At the HSE level, a vacancy on the Te sublattice of ZnTe (zinc telluride) (charge state +2) (remark: a lower structure may have been missed; this charge state may not be the stable one) shows a distance of the 4 nearest-neighbour Zn atoms from the vacant lattice site of 3.29 Å.